Simulation summary

| Formula | Theory | Remark | Thermodynamic threshold energy at 0 K [eV] |
|---|---|---|---|
| the gas-phase dissociative electron attachment e⁻ + Rh(MeCp)(C2H4) → Rh(C2H4) + MeCp⁻ | B2GP-PLYP-D3(BJ)//ωB97X-D3(BJ) | not checked against measurements | 1.89 |